{"compound": "orthorhombic BaSi2", "space_group": "#62", "method": "r²SCAN+rVV10", "shear modulus of elasticity [GPa]": 22, "Young's modulus E [GPa]": 55}
{"compound": "CsPO2NH", "space_group": "#148", "method": "DFT (r2SCAN)", "E_form [eV atom⁻¹]": -1.7}
{"compound": "NiPt2Te2", "space_group": "#72", "method": "r²SCAN+rVV10", "mass density [g cm⁻³]": 12.75, "decomposition energy ΔEd (compound minus competing phases) [meV atom⁻¹]": 168, "cohesive energy Ec [eV atom⁻¹]": 4.58, "electronic density of states at the Fermi level N(EF) [per eV per atom]": 0.47}
{"compound": "Ba2Ti2O5", "space_group": "#123", "method": "DFT (r2SCAN)", "total magnetic moment per atom [μB/atom]": 0.0}